Simulation summary

Formula, Space group, System, Theory, Surface energy [J/m²]
nickel diantimonide, Pnnm, "(100) surface, slab thickness = 7.8 Å", PET-OMat-S (machine-learned potential), 0.94